First-principles data

CdZnTe2(001) [zincblende (100)] covered by cadmium tin arsenide (100), lattice match 3 by r²SCAN+rVV10 → dipole at the interface -0.15 eV
P6/mmm AlB2(0001) on R-3 MgPdF6(01-12) by r²SCAN+rVV10 → interfacial dipole energy -3.31 eV